First-principles data

compound & case & functional & remark & result \\
\hline
monoclinic gallium sesquioxide & complex formed by substitutional calcium on the gallium site and the gallium vacancy, charge -1, spin 1/2, on the Ga site with 4 O at a mean 1.84 Å and the Ga site with 6 O at a mean 2.00 Å, about C1 symmetry, nucleus: O with 1 O at 1.30 Å and 1 Ga at 1.97 Å, 1.3 Å from the atom with the most spin & HSE06 & - & isotropic ¹⁷O hyperfine constant A$_{iso}$ -44.6 MHz; ¹⁷O dipolar hyperfine coupling T (A∥ = a$_{iso}$ + 2T) -82.5 MHz; ¹⁷O quadrupolar coupling constant C$_Q$ -13.8 MHz; η$_{EFG}$ 0.80; net spin within the atom's Voronoi cell 0.468 electrons; s contribution to the site's PAW-sphere spin magnetisation 0.008 electrons \\
step SiH$_4$* → SiH$_3$* + H* on hfac-precovered Ir(211) (1.6 hfac/nm²) & 1.82 nm² cell, hfac: hexafluoroacetylacetonate & harmonic transition-state theory on rev-vdW-DF2 & this method missed its lab check on clean surfaces' barriers; the saddle is mainly another motion than the bond's breaking; may be too fast, as any rise to the separated fragments isn't counted; a reactant or product has no intact minimum & common logarithm of the reaction probability per surface collision from the gas phase at 300 °C, layer blocking not included -2.6 \\